First-principles data

LDA run on polar orthorhombic (Pca21) ZrO2 with In on 6.25% of the cation sites and compensating vacancies on 1.56% of the O sites, (111) film at +2% biaxial strain, one quasi-random Zr30In2O63 cell, uniform polarization reversal with the polar and spacer layers swapping roles (remark: not checked against measurements) finished: energy barrier for polarization reversal = 24.4 meV per formula unit, energy difference between the reversed and initial states at fixed dopant positions = 8.2 meV per formula unit, spontaneous polarization Ps (half the switched charge along c) = 47.2 μC cm⁻²
r2SCAN run on polar o-ZrO2 with 6.25% of the cations replaced by La and 1.56% of the O sites left vacant as compensation, (111) film at +2% biaxial strain, one quasi-random Zr30La2O63 cell, uniform polarization reversal with oxygen crossing the cation planes, through Pbcm (remark: not checked against measurements) finished: energy barrier for polarization reversal = 145.6 meV per formula unit, energy difference between the reversed and initial states at fixed dopant positions = 0.3 meV per formula unit, spontaneous polarization Ps (half the switched charge along c) = 71.8 μC cm⁻²
HSE06 on r²SCAN+rVV10 geometries run on GaN (wurtzite), Be content 16.7% and Hf content 16.7% of cation sites, stress-free, one quasi-random Ga32Be8Hf8N48 cell, uniform polarization reversal through the layered hexagonal structure (remark: not checked against measurements) finished: energy barrier for polarization reversal = 292.3 meV per formula unit
LDA run on polar o-Hf0.75Zr0.25O2 with 12.5% of the cations replaced by Sc and 3.12% of the O sites left vacant as compensation, stress-free, one quasi-random Hf21Zr7Sc4O62 cell, uniform polarization reversal with the polar and spacer layers swapping roles (remark: not checked against measurements) finished: energy barrier for polarization reversal = 40.8 meV per formula unit, energy difference between the reversed and initial states at fixed dopant positions = 33.2 meV per formula unit, spontaneous polarization Ps (half the switched charge along c) = 40.9 μC cm⁻²